Calculations on the band of the N-C stretch of CH3 bonded to N (mixed with the C-C stretch of CH3 bonded to C; the lower in wavenumber of 2 such; 3 modes per cell) at the reacting site after the step Hf(NEtMe)4 → Hf(NEtMe)3* + NEtMe* on unpassivated Si(100) reconstructed into asymmetric dimers with p(2×2) periodicity (slab model with a cell area of 1.2 nm²) with rev-vdW-DF2 (remark: not checked against measurements; the product may have lower forms) yield an IR intensity per cell from the dynamic dipole normal to the surface of 16 km/mol.
Calculations on the band of the bend of OH bonded to Si (mixed with the motion of the slab's own bonds; the higher in wavenumber of 2 such; one mode per cell) at the reacting site before the step O-H* + SiMe3Cl → O-SiMe2Cl* + CH4 on a-SiO2 (4.1 OH/nm²) (slab model with a cell area of 1.5 nm²) with r2SCAN+rVV10 (remark: not checked against measurements; one small patch, and a learned potential made the glass; less sure, as it couples to atoms that were held) yield an IR intensity per cell from the dynamic dipole normal to the surface of 79 km/mol.
With rev-vdW-DF2, we obtain for the band of the torsion of NH2 bonded to Hf (mixed with the wag of NH2 bonded to Hf; rock of NH2 bonded to Hf; one mode per cell) at the reacting site after the step N-Hf(NH2)(NEtMe)2* + NH3 → N-Hf(NH2)2(NEtMe)* + HNEtMe (earlier: Hf(NEtMe)4 binds at N-H and loses NEtMe as HNEtMe, then NH3 replaces the grafted group's NEtMe with NH2, releasing HNEtMe) on β-Si3N4(0001) with 6.0 NH2/nm² and 6.0 NH/nm² (slab model with a cell area of 1.5 nm²) (remark: not checked against measurements; the product may have lower forms; less sure, as it couples to atoms that were held) an IR intensity per cell from the dynamic dipole normal to the surface of 2.2 km/mol.
With r2SCAN+rVV10, we obtain for the band of the Si-O stretch of O bonded to Ga and Si (one mode per cell) at the reacting site after the step O-H* + Si(OEt)4 → O-Si(OEt)3* + EtOH on a-InGaZnO4 (6.9 OH/nm²) (slab model with a cell area of 1.2 nm²) (remark: not checked against measurements; one small patch, and a learned potential made the glass; the product may have lower forms) an IR intensity per cell from the dynamic dipole normal to the surface of 140 km/mol.